Task: estimate the LAK result for SrCaBi4O8 (space group Cm) (remark: doubtful: it includes the strain energy of another functional's geometry).
Answer: energy of mixing from SrBi2O4 and CaBi2O4 in the C2/m structure 3.057 meV/atom